Computed values

Ti4MoC4N (R-3m, No. 166), substitutional S on the N site, 1 in 4 / r2SCAN+D3(BJ)-ATM / density of electronic states g(E) within roughly 0.4 eV on either side of the Fermi level: 0.359 states/eV per atom